First-principles data

At the r2SCAN meta-GGA level, near-interface C_O in a-SiO2/a-InGaZnO4 (model 2) (z = 2.0 Å into amorphous InGaZnO4, with z = 0 at interface 1) (remark: one site in one model; one charge is only metastable; the glass itself may hold the carrier; includes a wider rearrangement of the stack; an unsure charge correction; the same calculation in HSE06 missed its lab check) shows a Fermi level above the amorphous InGaZnO4 VBM at which charge states +4 and +3 have equal formation energy of 2.02 eV and a Fermi level above the amorphous InGaZnO4 VBM at which charge states +4 and +1 have equal formation energy of 1.78 eV.

At the HISS level, an O vacancy with 2 N in place of 2 O beside it near the interface of amorphous Al2O3 on amorphous InGaZnO4 (z = 0.4 Å into amorphous Al2O3, with z = 0 at interface 2) (remark: one site in one model; a metastable level in HSE06; the defect moves or rebonds away from this site; includes a wider rearrangement of the stack; an unsure charge correction; the same calculation in HSE06 missed its lab check) shows a Fermi level above the amorphous InGaZnO4 VBM at which charge states +2 and +1 have equal formation energy of 3.40 eV.